Calculations on an O atom (bonded to Mo, and to Si of the surface; O-Mo 1.83 Å, O-surface Si 1.74 Å) of intact adsorbed MoO2Cl2 on clean Si(100)-p(2×2) with buckled dimers (coverage 0.85 per nm²) with r2SCAN on r2SCAN+rVV10 geometries (remark: at best metastable, as a reacted form is lower; less sure, as electrons probably drifted into a level that the hole pulls down) yield a Q_Bader of O (final state, incl. core-hole charge) of -0.83 e and a Bader electrons gained by the adsorbate upon core-hole creation (overestimates the charge transfer) of 0.52.
Calculations on an O atom (in C2H5OSb; bonded to C and Sb) of the adsorbed product of the step O-H* + O-Sb(OEt)2* → (O)2Sb(OEt)* + EtOH (earlier: Sb(OEt)3 binds at O-H and loses OEt as EtOH) on amorphous SiO2 with 4.1 OH groups/nm² (coverage 0.69 per nm²) with r2SCAN on r2SCAN+rVV10 geometries (remark: one small patch, and a learned potential made the glass; the surface is metastable, as it has a lower form; the product may have lower forms; less sure, as electrons probably drifted into a level that the hole pulls down) yield a Q_Bader of O (final state, incl. core-hole charge) of -0.69 e and a Bader electrons gained by the adsorbate upon core-hole creation (overestimates the charge transfer) of 0.20.
Calculations on an O atom (bonded to H and P; one of 2 alike) of intact adsorbed BuPO3H2 on bare Ru(0001) (coverage 0.63 per nm²) with r2SCAN on r2SCAN+rVV10 geometries yield a Q_Bader of O (ground state) of -1.45 e, a Q_Bader of O (final state, incl. core-hole charge) of -0.95 e, a Bader electrons gained by the adsorbate upon core-hole creation (overestimates the charge transfer) of 0.51 and a max–min spread in initial-state O 1s chemical shifts among like atoms of 0.31 eV.
Calculations on an O atom (bonded to H and C, and to Ga of the surface; donating an H bond to O) of intact adsorbed MeOH on bare β-Ga2O3 (010) surface (coverage 0.73 per nm²) with r2SCAN on r2SCAN+rVV10 geometries (remark: the surface is metastable, as it has a lower form) yield a Q_Bader of O (ground state) of -1.23 e, a Q_Bader of O (final state, incl. core-hole charge) of -0.74 e and a Bader electrons gained by the adsorbate upon core-hole creation (overestimates the charge transfer) of 0.24.
Calculations on the complex formed by substitutional Al on the Y site and substitutional Ge on the Y site in C-type Y2O3 (charge +1, on the Y site with 6 O at 2.28 Å and the Y site with 6 O at 2.25 to 2.33 Å) with r²SCAN yield a Bader atomic charge at a single O site (distance to defect centre: 3.8 Å) of -1.41 e, a Bader atomic charge at a single Y site (distance to defect centre: 4.3 Å) of 2.22 e, an average net Bader charge of 2 yttrium atoms at a distance of 4.6 Å from the defect centre of 2.20 e and an average net Bader charge of 2 yttrium atoms at a distance of 5.2 Å from the defect centre of 2.20 e.
With r2SCAN on r2SCAN+rVV10 geometries, we obtain for a surface O atom (bonded to H and Hf, and to Si of the adsorbate; 0.3 Å above the adsorbate-free surface's top heavy atom) beside intact adsorbed SiMeCl3 on hydroxylated monoclinic HfO2(-111) surface (2.3 terminal OH/nm², 2.3 bridging OH/nm²) (coverage 0.76 per nm²) (remark: at best metastable, as a reacted form is lower) a Q_Bader of O (ground state) of -1.47 e and a Q_Bader of O (final state, incl. core-hole charge) of -0.92 e.
With r²SCAN, we obtain for the complex formed by substitutional Ca on the Al site and substitutional N on the O site in α-Al2O3 (space group R-3c) (charge 0) an average net Bader charge of 2 oxygen atoms at a distance of 2.8 Å from the defect centre of -1.62 e, a Bader atomic charge at a single O site (distance to defect centre: 2.9 Å) of -1.67 e, a Bader atomic charge at a single O site (distance to defect centre: 3.2 Å) of -1.67 e, an average net Bader charge of 2 oxygen atoms at a distance of 3.4 Å from the defect centre of -1.65 e, a Bader atomic charge at a single Al site (distance to defect centre: 3.6 Å) of 2.51 e and a Bader atomic charge at a single O site (distance to defect centre: 4.1 Å) of -1.68 e.
With r2SCAN on r2SCAN+rVV10 geometries, we obtain for a surface O atom (bonded to Mo of the adsorbate; 3.6 Å above the adsorbate-free surface's top heavy atom) beside reacted MoF6 (split into F5MoO (with O from the slab, on La) and F (on La)) on bare h-La2O3(0001) (coverage 0.83 per nm²) (remark: other products may be lower) a Q_Bader of O (ground state) of -0.69 e.
With r2SCAN on r2SCAN+rVV10 geometries, we obtain for an O atom (in C11H10Co2O5; bonded to C, and to Mo of the surface; one of 2 alike) of the adsorbed product of the step CCTBA → CO* + C11H10Co2O5* (CCTBA dissociates at its Co-C bond) on bare Mo(110) (coverage 0.89 per nm²) (remark: the product may have lower forms) a Q_Bader of O (ground state) of -1.15 e, a Q_Bader of O (final state, incl. core-hole charge) of -0.77 e and a Bader electrons gained by the adsorbate upon core-hole creation (overestimates the charge transfer) of 0.89.
Calculations on an O atom (in C2H3O2; bonded to C, and to Zn of the surface; one of 2 alike) of the adsorbed product of the step OH* + AcOH → OAc* + H2O on hydroxylated wurtzite ZnO(0001), with 5.6 bridging OH per nm² (coverage 0.92 per nm²) with r2SCAN on r2SCAN+rVV10 geometries (remark: the slab has an unscreened polarization field; the product may have lower forms) yield a Q_Bader of O (ground state) of -1.25 e, a Q_Bader of O (final state, incl. core-hole charge) of -0.73 e and a Bader electrons gained by the adsorbate upon core-hole creation (overestimates the charge transfer) of 0.19.
With r2SCAN on r2SCAN+rVV10 geometries, we obtain for a surface O atom (bonded to H and Zr; accepting an H bond from O; 0.3 Å above the adsorbate-free surface's top heavy atom) beside intact adsorbed Ti(NMe2)4 on hydroxyl-covered monoclinic ZrO2(-111) with a bridging OH density of 4.5 × 10¹⁴ cm⁻² (coverage 0.75 per nm²) (remark: a bond of the surface opens) a Q_Bader of O (ground state) of -1.25 e and a Q_Bader of O (final state, incl. core-hole charge) of -0.98 e.
With r²SCAN, we obtain for an O atom (bonded to 1 H at 0.99 Å and 3 Hf at 2.23 to 2.66 Å; bonded to the added H; 2.8 Å into the amorphous HfO2 from the electrode's outer plane) at H on O's site (1.9 Å into the amorphous HfO2 from the electrode's outer plane) in a stack of Pt(111)/a-HfO2/Pt(111) (remark: one small model of the interface; the stack has a lower, rebuilt form; includes a wider rearrangement of the stack; atoms move off their sites) a topological (Bader) charge of O in the ground state of -1.31 e and a number of screening electrons drawn onto the core-hole atom in states within roughly 1 eV of the Fermi energy of -0.01.
Calculations on a surface O atom (bonded to Ge, and to Ti of the adsorbate; level with the adsorbate-free surface's top heavy atom) beside the adsorbed product of the step O-H* + TiCl4 → O-TiCl3* + HCl on Ge(100)(2×1) with 0.5 ML OH and 0.5 ML H paired on each dimer, with OH confined to one side of the row (coverage 0.78 per nm²) with r2SCAN on r2SCAN+rVV10 geometries (remark: the product may have lower forms) yield a Q_Bader of O (ground state) of -1.10 e and a Q_Bader of O (final state, incl. core-hole charge) of -0.70 e.
With r2SCAN on r2SCAN+rVV10 geometries, we obtain for a surface O atom (bonded to 3 Ti; accepting an H bond from N; 0.1 Å below the adsorbate-free surface's top heavy atom) beside reacted HfCp(NMe2)3 (turned into C11H24HfN3 (with H from the slab, with no bond to the surface)) on O/TiN(111) (1 ML in bulk-continuation N sites, 1/3 of the O present as OH) (coverage 0.62 per nm²) (remark: an idealized termination; other products may be lower) a Q_Bader of O (ground state) of -1.24 e.
Calculations on a surface O atom (bonded to H and Si, and to Zn of the adsorbate; 0.1 Å below the adsorbate-free surface's top heavy atom) beside reacted ZnEt2 (split into C2H5Zn (on Ge and O) and C2H5 (on Si)) on Si0.5Ge0.5(100) slab with one Si-bound OH and one Ge-bound H per dimer, alternating between the two sides of the row (coverage 0.82 per nm²) with r2SCAN on r2SCAN+rVV10 geometries (remark: one random arrangement of the alloy; other products may be lower) yield a Q_Bader of O (ground state) of -1.44 e and a Q_Bader of O (final state, incl. core-hole charge) of -0.90 e.
Calculations on an O atom (bonded to Mo; accepting an H bond from N; one of 2 alike) of intact adsorbed MoO2Cl2 on (10-10)-oriented AlN whose outermost Al atoms each carry one NH2 and whose outermost N atoms each carry one H (coverage 1.08 per nm²) with r2SCAN on r2SCAN+rVV10 geometries (remark: less sure, as electrons probably drifted into a level that the hole pulls down) yield a Q_Bader of O (final state, incl. core-hole charge) of -0.60 e and a Bader electrons gained by the adsorbate upon core-hole creation (overestimates the charge transfer) of 0.24.